First-principles data

ZnSbP (I212121), on the lattice of ZnAsP | PBEsol (remark: without LO-TO splitting) | top zone-centre optical mode: 385 cm-1
LaLuO3 (P-6m2) | r2SCAN+D3(BJ) | conduction-band effective mass: 0.53 m₀